Computed values

LAK run on monoclinic C1 Ge1 Si8 Sn6 (space group #8) (remark: doubtful: it includes the strain energy of another functional's geometry) finished: energy of mixing from Si4GeSn3 and Si4CSn3 in the Pm structure = 91.85 meV/atom